Computed values

| Compound | Symmetry | Case | Method | Remark | Result | experiment |
|---|---|---|---|---|---|---|
| ReO3-type WO3 | - | - | GGA-PBE | - | ν (Hill average) 0.269; polycrystalline longitudinal elastic wave velocity v_l 7.644 km s⁻¹; v_t (polycrystal) 4.298 km s⁻¹; elastic Debye temperature θ_D 590.5 K | WO3 (phase not stated): Debye temperature 380 K (1 to 55 K, calorimetric, heat capacity) |
| Mo1 Re1 Te4 | P-6m2 | - | vdW-DF-C09 | - | DOS within ~0.2 eV of E_F 0.593 states/eV per atom | - |
| Co1 Ni8 Ru3 | Pmmm | - | GGA-PBEsol | - | volume per atom 11.1 Å³/atom | - |
| O6 Ru1 Sn1 Sr2 | P4/mmm | at 4 GPa | GGA-PBE | not the ground state; doubtful | magnetization M 0.18 μB/atom | - |
| Ca2 O6 Sn1 Te1 | C2/m | (001)-plane biaxial strain: +0.5% | GGA-PBE | - | volume per atom 13.9 Å³/atom | - |
| Se2 Ta1 Te2 V1 | P-6m2 | cell parameters taken from TaNbSe2Te2 | PBE+D3(BJ) | - | nearest-neighbor distance averaged over all atoms 2.659 angstrom; average distance from the V site to its 6 nearest neighbors 2.542 angstrom | - |
| beta-CuAlO2 | - | - | HSE | - | calculated electronic band gap 2.15 eV | - |
| FeCo2Pt | Cm | +1.5% uniaxial strain along [001], other dimensions held | EAM (force field) | - | strain-induced change in total energy 2.375 meV/atom; uniaxial normal stress (compression negative) 4.245 GPa | - |
| Ge1 O5 Sb2 | Imm2 | - | PBE+D3(BJ) | - | volume per atom 15.9 Å³/atom | - |
| Bi1 Nb1 O6 Sr2 | Pmm2 | - | r²SCAN+rVV10 | doubtful | harmonic mean of the directional hole effective masses 1.137 m₀ | - |
| NaV8O13 | P1 | - | PBE+U | - | magnetization M 0.04 μB/atom | - |
| Pb4SSeTe2 | Pm | - | r²SCAN+rVV10 | doubtful: it includes the strain energy of another functional's geometry | E_f -0.54 eV atom⁻¹ | - |
| In6TeSSe4 | - | sheet, +3.2% uniaxial strain in its plane, at right angles to a shortest lattice vector | PET-MAD-S 1.6+D3(BJ) (machine-learned potential) | - | strain-induced change in total energy 5.392 meV/atom; uniaxial stress (tension positive) 1.506 N/m | - |
| LaNi2Ge2 | I4/mmm | +0.5% uniaxial strain along [001] | PET-OMat-S (machine-learned potential) | - | volume per atom 17.5 Å³/atom | - |
| Ni2In-type Mn2Sn | P63/mmc | +1% uniaxial strain along [1-100], other dimensions held | GGA-PBE | - | nearest-neighbor distance averaged over all atoms 2.650 angstrom; shortest Mn–neighbor distance in the first coordination shell 2.607 angstrom; distance from manganese to the furthest atom in its first coordination sphere 2.967 angstrom | - |
| hcp Al | P6_3/mmc | - | PET-OMat-S (machine-learned potential) | without LO-TO splitting | ω_max(Γ) 286 cm-1 | - |
| B1 H2 O3 Rb1 Zn2 | R32 | - | SevenNet-0 (machine-learned potential) | doubtful: it relaxed to a cell whose proportions differ from the given one's by over 8% | bulk modulus K 24 GPa | - |
| Bi2 In3 Sb1 | Pmm2 | - | GGA-PBE | doubtful | DOS within ~0.4 eV of E_F 0.285 states/eV per atom | - |
| Ca1 Pd5 | P6/mmm | cell parameters taken from CaCu5 | GGA-PBEsol | - | DOS within ~0.2 eV of E_F 0.655 states/eV per atom | - |
| C4 Pb1 Si3 | P3m1 | [11-20] axis strained by +1.5%, remaining dimensions unchanged | MACE-MPA-0 (machine-learned potential) | without LO-TO splitting | ω_max(Γ) 775 cm-1 | - |
| Ge1 Si5 | P3m1 | - | PET-MAD-S 1.6 (machine-learned potential) | - | volume per atom 20.6 Å³/atom | - |
| N2 Ti1 Zr1 | P4/mmm | - | PET-MAD-S 1.6 (machine-learned potential) | - | volume per atom 11.0 Å³/atom | - |
| In4Al4As3Sb5 | Pmm2 | - | PET-OMat-S (machine-learned potential) | - | elastic Debye temperature θ_D 243.6 K | - |
| Al1 Ce1 Cu3 Ga1 | P2/m | (010)-plane biaxial strain: +1.2% | DFT-LDA | - | volume per atom 15.5 Å³/atom | - |